Simulation summary

Formula	System	Method	Remark	Result
clean W(110) surface	reaction Si(OH)(OtBu)3 → Si(OtBu)3* + OH* (Si(OH)(OtBu)3 = tris(tert-butoxy)(hydroxy)silane) at a full inhibitor layer of aniline (bound by aniline → C6H6N* + ½ H2; 2.7 per nm²), cell footprint 1.48 nm²	rev-vdW-DF2//r2SCAN+rVV10	not checked against measurements	ΔE_rxn (separated reactants → adsorbed products) -0.40 eV
amorphous HfO2 with 6.7 OH per 100 Å² of surface	reaction [C4H7O2]* + HfCl4 → Cl* + [C4H7O2]HfCl3* at a full inhibitor layer of butanoic acid (bound by nPrCOOH + OH* → C4H7O2* + H2O; 5.0 per nm²), cell footprint 1.19 nm²	optB88-vdW//r2SCAN+rVV10	not checked against measurements; in the adsorbed product the ligand only bridges to the surface; one patch of a glass that a learned potential made	ΔE_rxn (separated reactants → adsorbed products) -0.25 eV
dried amorphous SiO2, with strained, exposed Si and 1.4 free OH per nm²	reaction [C4H9S]* + Ru(EtCp)2 → EtCp* + [C4H9S]Ru(EtCp) (Ru(EtCp)2 = bis(ethylcyclopentadienyl)ruthenium) at a full inhibitor layer of butanethiol (bound by BuSH → C4H9S* + H*; 0.7 per nm²), 1.45 nm² cell	rev-vdW-DF2//r2SCAN+rVV10	not checked against measurements; one patch of a glass that a learned potential made; the slab has a lower form	ΔE_rxn (separated reactants → adsorbed products) 0.77 eV; E(separated products) − E(separated reactants) 2.14 eV
clean TiN(100) surface	reaction [C8H17O3P]H* + RuO4 → [C8H17O3P]RuO3(OH)* at a full inhibitor layer of octylphosphonic acid (bound by OctPO3H2 → PC8H18O3* + ½ H2; 5.0 per nm²), 1.78 nm² supercell, gas pressure 10 Pa	transition-state theory on r2SCAN+rVV10	not checked against measurements; its electronic state is in doubt; with estimated vibrations	log10 of the first-order pre-exponential factor for reaction of the adsorbed species in s⁻¹ at 250 °C 13.2